Simulation summary

Compound & System & Theory & Remark & Q_Bader(adsorbate), net [e] & Δφ upon adsorption [eV] \\
\hline
HF adsorbed on Ru(0001), with a full layer of H in fcc hollows & coverage 0.99 per nm², intact & r2SCAN+rVV10 & - & -0.04 & 0.65 \\
AlMe3 adsorbed on bare C54-TiSi2(001) & coverage 0.64 per nm², intact & r2SCAN+rVV10 & the thin slab distorts; the surface is metastable, as it has a lower form; a bond of the surface opens & -0.06 & -0.18 \\